Calculated properties

Within optB88-vdW//rev-vdW-DF2, SiH2* → SiH* + H* on Ru(0001) (remark: the same calculation in rev-vdW-DF2 missed its lab check) is found to have an activation barrier relative to the adsorbed reactant of 0.02 eV.
CH2CH* → C2H2* + H* on Mo(111) was studied in RPBE//rev-vdW-DF2, where its activation barrier relative to the adsorbed reactant equals 0.51 eV.